compound; symmetry; system; method; remark; result; measured
InAl2B3N6; Cm, No. 8; V(N)^0 (site 1 of 6), 36 atoms per supercell; r²SCAN; -; "mean outward NN displacement Δr around the defect 0.223 angstrom; maximum host-atom displacement 0.989 angstrom"; -
WB; C2/c, No. 15; F(B), 1/14 substitution; PET-MAD-S 1.6 (machine-learned potential); -; substitution energy 1.72 eV; -
Ba6Ag5Ga; C2/m, No. 12; Zn(Ag) (site 3 of 3), 1/10 substitution; HSE06; -; substitution energy 0.15 eV; -
(001)-oriented trirutile-type Li2GeF6 surface; -; 8.8 Å thick film; GGA-PBEsol; -; calculated band gap Eg 6.17 eV; -
(100)-oriented MgLaGa2Al surface; I-4m2, No. 119; 8.6 Å thick film; HSE06; doubtful: it includes the strain energy of another functional's geometry; surface formation energy 1.12 J/m2; -
Ca2PF; Pmmn, No. 59; -; LDA; -; calculated minimum vertical band gap 0.881 eV; -
GeTe; R-3m, No. 166; sheet, 3L; LDA; doubtful; WF 4.35 eV; GeTe (R3m): work function = 4.8 eV (2e+20 carriers per cm³, p-type, from Al-Al2O3-GeTe junction, tunnelling)
Hf4InTe8; R-3m; neutral Hf vacancy (site 1 of 2), 26-atom cell; r2SCAN+SOC; -; density of states within about 0.4 eV of the Fermi energy 0.277 states/eV per atom; -